Calculated properties

bare Si(100), with buckled dimers (p(2×2)), reaction ZrCl4 → ZrCl3* + Cl* (dissociative adsorption), computational cell spanning 1.18 nm^2
functional: HSE06-D3(BJ)//r2SCAN+rVV10
remark: r2SCAN+rVV10 missed its lab check on barriers; a higher saddle may lie on the way; the saddle covers only a later part of the step
activation energy from the adsorbed state: -0.02 eV
E_TS relative to the separated reactants: -1.92 eV
reverse barrier: 0.06 eV
overall energy barrier (largest rise from any state to a subsequent one): 0.00 eV

clean molybdenum (110) surface, reaction [CH3O3S]* + MoCl5 → Cl* + [CH3O3S]MoCl4* at a full inhibitor layer of methanesulfonic acid (bound by MeSO3H → CH3SO3* + ½ H2; 5.9 per nm²), 1.54 nm² periodic slab model
functional: rev-vdW-DF2//r2SCAN+rVV10
remark: not checked against measurements; from a constrained structure, not a true saddle; includes a rearrangement of the surface; the adsorbed precursor is ionized, so this holds only at about one per cell; the top may be a constrained point on the way into the layer
activation barrier from the adsorbed state: 1.35 eV

amorphous carbon-doped silicon oxide (SiCOH) with a methyl/Si molar ratio of unity (represented by Si₂₂C₂₂O₃₃H₆₆), reaction Si-O + NH3 → Si-NH2 + H-O of one molecule with one Si-O bond, at the bond giving the lowest saddle point located
functional: rev-vdW-DF2 on r2SCAN+rVV10 geometries
remark: barely checked against measurements; the glass is a bond-switching model; probably about 0.2 eV too low, to judge by coupled cluster on molecules
activation energy relative to the molecule's lowest-energy state next to the bond: 1.01 eV

bare C54-TiSi₂(001) slab, reaction Hf(OiPr)4 → Hf(OiPr)3* + OiPr* (with further changes of bonds; Hf(OiPr)4 = tetraisopropoxohafnium), 1.57 nm² periodic slab model
functional: r2SCAN+rVV10
remark: this method missed its lab check on barriers; a higher saddle may lie on the way; a lower path may exist; includes a rearrangement of the surface; other bonds change too; the slab has a lower form
activation barrier from the adsorbed state: 0.82 eV

TiN(111) with a full monolayer of O at the next-layer N lattice sites and 1/3 ML H bonded to O, reaction O-H* + MoO2Br2 → O-MoO2Br* + HBr, 0.93 nm² periodic slab model
functional: rev-vdW-DF2//r2SCAN+rVV10
remark: r2SCAN+rVV10 missed its lab check on barriers; crowded by its periodic images; the adsorbed molecule is an ion; the path was followed in a higher electronic state
activation barrier from the adsorbed state: 0.91 eV

H/Si(110) surface, H-covered everywhere but the reaction site, reaction SiH3* + H* → SiH2* + H2(g) (elimination from an adsorbed fragment; the group's H leaves with the other site's H) at two bonded surface atoms (Ge-SiH3 and Ge-H), 1.25 nm² simulation cell
functional: rev-vdW-DF2//r2SCAN+rVV10
remark: not checked against measurements; may be too high, as the path was followed without spin
ΔE‡: 1.98 eV

otherwise hydrogen-terminated Ge(001) 2x1 surface, reaction Cl* + H* → HCl(g) (recombinative desorption; both atoms leave one Ge atom) with both atoms from the first of two neighbouring top atoms that aren't dimerised (GeH-Cl and GeH-H), 2.56 nm² simulation cell
functional: ωB97M-V//r2SCAN+rVV10 with a CCSD(T) cluster correction
remark: r2SCAN+rVV10 missed its lab check on barriers
ΔE‡: 2.18 eV
barrier for the back reaction of the adsorbed products: 0.70 eV

otherwise hydrogen-terminated 4H-SiC(0001̄) surface with steps one bilayer high, reaction Si2H6(g) → SiH3* + SiH3* (dissociative adsorption; SiH3 goes to the C atom and SiH3 to the Si atom) at an atom of a step's edge and a top atom bonded to it (bare Si and bare C), 2.62 nm² simulation cell
functional: rev-vdW-DF2//r2SCAN+rVV10
remark: r2SCAN+rVV10 missed its lab check on barriers
activation energy from the adsorbed state: 0.02 eV
transition state energy with respect to the isolated reactants: -0.52 eV
overall energy barrier (largest rise from any state to a later one): 0.02 eV

amorphous-phase MgSiO₃, reaction Si-O + NH3 → Si-NH2 + H-O of one molecule with one Si-O bond, at the bond giving the lowest saddle point located
functional: r2SCAN+rVV10
remark: barely checked against measurements; a learned potential made the glass; probably about 0.2 eV too low, to judge by coupled cluster on molecules; the search is unsure in glasses with a metal; the attacked bond doesn't fully break; a higher saddle may lie on the way; includes the molecule's move from another atom, where it may react more easily
activation energy relative to the molecule's lowest-energy state next to the bond: 1.49 eV

wurtzite CoO(0001) with 5.7 bridging OH per nm² (a model of cobalt's native oxide), reaction RuCp2 → Ru(C5H5)* + C5H5* (RuCp2 = bis(cyclopentadienyl)ruthenium), 1.40 nm² cell
functional: optB88-vdW//r2SCAN+rVV10
remark: r2SCAN+rVV10 missed its lab check on barriers; a lower path may exist; the saddle covers only part of the step; this method nearly closes the oxide's gap
activation barrier from the adsorbed state: 2.10 eV
TS energy relative to separated reactants: 1.33 eV

a-SiN:H ([H] = 20 at.%, cell composition Si₄₄N₆₂H₂₆), reaction Si-N + NH3 → Si-NH2 + H-N of one molecule with one Si-N bond, at the bond giving the lowest saddle point located
functional: PBE0-D3(BJ) on r2SCAN+rVV10 geometries
remark: barely checked against measurements; the glass is a bond-switching model; probably about 0.2 eV too low, to judge by coupled cluster on molecules
activation energy relative to the molecule's lowest-energy state next to the bond: 0.64 eV

α-quartz SiO₂(0001) with a surface F density of 9.7 nm⁻², etch step (*O)SiF3 + HF(g) + HF(g) → *OH + HF(g) + SiF4(g) (HF breaking the last Si-O back bond, with a second HF as the proton's relay; once the site has reacted with 1 HF), lateral cell size: 1.44 nm²
functional: HSE06-D3(BJ)//r2SCAN+rVV10
remark: r2SCAN+rVV10 missed its lab check on barriers; a higher saddle may lie on the way; a lower adsorbed state, with the proton already passed, may exist; the saddle covers only a later part of the step
activation energy from the adsorbed state: 1.49 eV

Cu₂O(100) with a bridging OH density of 5.6 nm⁻², as a model of the native oxide on Cu, reaction Ru(C6H6)(chd) → Ru(C6H6)* + chd (Ru(C6H6)(chd) = (benzene)(1,3-cyclohexadiene)ruthenium), 1.43 nm² periodic slab model
functional: r2SCAN+rVV10
remark: this method missed its lab check on barriers; a lower path may exist; from a constrained structure, not a true saddle
activation barrier from the adsorbed state: 2.79 eV
TS energy relative to separated reactants: 1.79 eV

fluorinated monoclinic ZrO2(-111), with 18.0 F per nm², etch step *ZrF4 + *O + HF(g) + HF(g) → *ZrF4-F + *O-H + HF(g) (HF splitting its H-F bond over ZrF4 and O, with a second HF as the proton's relay), at a site with one Zr that starts bonded to O at 1.97, O at 1.99, O at 2.24, F at 2.02, F at 2.07, F at 2.16 and F at 2.36 Å, 1.33 nm² cell
functional: HSE06-D3(BJ)//r2SCAN+rVV10
remark: not checked against measurements; the surface is metastable, as it has a lower form
activation energy from the adsorbed state: 1.30 eV
barrier height relative to the separated reactants: 0.16 eV
transition-state energy relative to the adsorbed products: 0.06 eV
overall energy barrier (largest increase from any state to a subsequent one, including desorption): 1.66 eV

Re(0001) whose terrace holds 1.0 O atoms per nm², etch step *ReO + *O → ReO2(g) (the Re is an adatom, and takes O from the terrace), in-plane supercell area: 1.05 nm2
functional: r2SCAN+rVV10
remark: not checked against measurements
kinetic barrier: 0.71 eV
E_TS − E_products(ads): 0.35 eV

clean MgO(100) surface, etch step SF4(g) → F (on 1 Mg) + SF3 (on 2 Mg and 1 O) (SF4 breaking its S-F bond), lateral cell size: 1.41 nm²
functional: rev-vdW-DF2//r2SCAN+rVV10
remark: not checked against measurements; a barrierless path may exist; the path starts from an adduct; the saddle covers only a later part of the step
activation energy from the adsorbed state: 0.66 eV
barrier height relative to the separated reactants: -0.63 eV

adsorbate-free β-Si₃N₄(0001), reaction Hf(NEtMe)4 → Hf(NEtMe)3* + NEtMe* (dissociative adsorption), 1.50 nm² simulation cell
functional: RPBE//r2SCAN+rVV10
remark: r2SCAN+rVV10 missed its lab check on barriers
activation energy from the adsorbed state: 1.14 eV
transition state energy with respect to the isolated reactants: -0.94 eV

clean ruthenium (0001) surface, reaction Si(nPr)Cl3 → SiC3H7Cl* + Cl* + Cl* (in which further bonds part too; Si(nPr)Cl3 = trichloro(propyl)silane), 1.01 nm² periodic slab model
functional: optB88-vdW//r2SCAN+rVV10
remark: r2SCAN+rVV10 missed its lab check on barriers
activation barrier from the adsorbed state: 0.45 eV
TS energy relative to separated reactants: -0.46 eV

otherwise bare Al₀.₅Ga₀.₅N(101̄0), reaction H* + H* → H2(g) (recombinative desorption) at two bonded surface atoms (Ga-H and N-H), 1.27 nm² simulation cell
functional: HSE06-D3(BJ)//r2SCAN+rVV10
remark: r2SCAN+rVV10 missed its lab check on barriers; one random arrangement of the alloy
ΔE‡: 2.49 eV
barrier for the back reaction of the adsorbed products: 0.69 eV

clean 2×1 Si(001) with all top-layer sites occupied by arsenic, reaction 2 As (top layer) → As2(g) + a dimer vacancy (desorption of a group V dimer) at the two atoms of one dimer (bare As and bare As), 2.36 nm² simulation cell
functional: r2SCAN+rVV10
remark: not checked against measurements; for the first to leave a perfect terrace; its electronic state is in doubt; no saddle was found
ΔE‡: 6.53 eV

Pt(111) whose terrace holds 3.7 Cl atoms per nm², etch step *PtCl3 + *Cl → PtCl4(g) (the Pt is an adatom, and takes Cl from the terrace), in-plane supercell area: 1.07 nm2
functional: rev-vdW-DF2//r2SCAN+rVV10
remark: not checked against measurements; a higher saddle may lie on the way; its electronic state is in doubt
kinetic barrier: 0.43 eV
E_TS − E_products(ads): 0.37 eV

phosphosilicate glass with one P to eight Si (modelled as Si32P4O74), reaction Si-O + H2O → Si-OH + H-O of one molecule with one Si-O bond, at one 1.62 Å bond picked as typical, with the attacked Si bonded to 4 O, and the leaving O to 2 Si at an angle of 137° to the bond
functional: rev-vdW-DF2 on r2SCAN+rVV10 geometries
remark: barely checked against measurements; the glass is a bond-switching model; probably about 0.2 eV too low, to judge by coupled cluster on molecules
activation energy relative to the molecule's lowest-energy state next to the bond: 1.72 eV

clean GaN(101̄0) surface with one substitutional indium atom at the nearest like top-layer site not directly bonded to the reacting site, reaction NH3(g) → NH2* + H* (dissociative adsorption; NH2 goes to the Ga atom and H to the N atom) at two bonded surface atoms (bare Ga and bare N), 1.32 nm² simulation cell
functional: RPBE//r2SCAN+rVV10
remark: r2SCAN+rVV10 missed its lab check on barriers; the adsorbed state is at another site
activation energy from the adsorbed state: 0.88 eV

monoclinic-phase HfO₂(1̄11) with no adsorbates, reaction MoF6 → MoF5* + F* (dissociative adsorption), 1.31 nm² simulation cell
functional: HSE06-D3(BJ)//r2SCAN+rVV10
remark: r2SCAN+rVV10 missed its lab check on barriers; a higher saddle may lie on the way; a lower path may exist; the saddle covers only a later part of the step
E_a (relative to the path's starting point): 0.87 eV
transition state energy with respect to the isolated reactants: -3.35 eV
overall energy barrier (largest rise from any state to a later one): 0.87 eV

F-doped silicon oxide (SiOF) with 7 at.% F (amorphous Si₃₆F₈O₆₈ model), reaction Si-O + NH3 → Si-NH2 + H-O of one molecule with one Si-O bond, one bond selected for low TS and product energies, r = 1.63 Å, CN(attacked Si) = 4 O, CN(leaving O) = 2 Si, angle at the leaving atom 123°
functional: PBE0-D3(BJ) on r2SCAN+rVV10 geometries
remark: barely checked against measurements; the glass is a bond-switching model; other bonds change too; probably about 0.2 eV too low, to judge by coupled cluster on molecules; includes the molecule's move from another atom, where it may react more easily
activation energy relative to the molecule's lowest-energy state next to the bond: 0.81 eV

fluorinated α-Al₂O₃(0001) with 10.2 F/nm², ligand transfer F* + SiHCl(CH3)2 → Cl* + SiHF(CH3)2, which hands Cl to a top Al atom (originally bonded to 2 O and 2 F), in-plane supercell area: 1.37 nm2
functional: RPBE//r2SCAN+rVV10
remark: r2SCAN+rVV10 missed its lab check on barriers; the starting site has a lower form
activation energy from the adsorbed state: 0.50 eV
TS energy relative to separated reactants: 0.64 eV
E_TS − E_products(ads): 0.44 eV
overall barrier including desorption (largest rise from any state to a later one): 0.64 eV

bare W(110), reaction Hf(OtBu)4 → Hf(OtBu)3* + OtBu* (Hf(OtBu)4 = tetrakis(tert-butoxo)hafnium) at a full inhibitor layer of 3-hexyne (bound by hexyne → C6H9* + ½ H2; 3.4 per nm²), less one molecule per cell,, 1.48 nm² cell
functional: optB88-vdW//r2SCAN+rVV10
remark: not checked against measurements; its electronic state is in doubt
activation barrier from the adsorbed state: 2.89 eV

H-terminated GaN(0001), reaction GaH(g) + H* → GaH2* (insertion in a surface bond) at a surface Ga atom, θ_H = 0.75 ML, cell area 1.05 nm²
functional: ωB97M-V//r2SCAN+rVV10
remark: not checked against measurements
activation energy from the adsorbed state: 1.87 eV
transition state energy with respect to the isolated reactants: -0.45 eV
reverse barrier: 1.71 eV

clean (111) surface of palladium, etch step CF4(g) → CF3 (on 1 Pd) + F (on 3 Pd) (CF4 breaking its C-F bond), in-plane supercell area: 1.05 nm2
functional: RPBE//r2SCAN+rVV10
remark: not checked against measurements; its electronic state is in doubt
activation energy from the adsorbed state: 2.46 eV
TS energy relative to separated reactants: 2.67 eV
reverse barrier: 1.46 eV
overall barrier (largest rise from any state to a later one): 2.67 eV

H-precovered Si(001)-(2×1), reaction site excepted, with one Sb atom in the subsurface directly under the site, reaction SiH2Cl2(g) → SiH2Cl* + Cl* (dissociative adsorption) at the two atoms of one dimer (bare Si and bare Si), 2.36 nm² simulation cell
functional: r2SCAN+rVV10
remark: this method missed its lab check on barriers
activation energy from the adsorbed state: 0.33 eV
transition state energy with respect to the isolated reactants: -0.04 eV
reverse barrier: 1.45 eV
overall energy barrier (largest rise from any state to a later one): 0.33 eV

otherwise H-terminated GaN(0001) with one Al atom substituted at the nearest equivalent top-layer site not bonded to the reaction site, reaction NH3(g) + CH3* → NH2* + CH4(g) (exchange with a surface group; the molecule's H atom bonds to the surface group's C atom, and the rest of the molecule stays on the surface) at a surface Ga atom, H on 3 of every 4 surface atoms, including a neighbouring Ga, 1.05 nm² slab cell
functional: rev-vdW-DF2//r2SCAN+rVV10
remark: not checked against measurements
activation energy from the adsorbed state: 1.47 eV
transition state energy with respect to the isolated reactants: -0.32 eV
barrier for the back reaction of the adsorbed products: 0.22 eV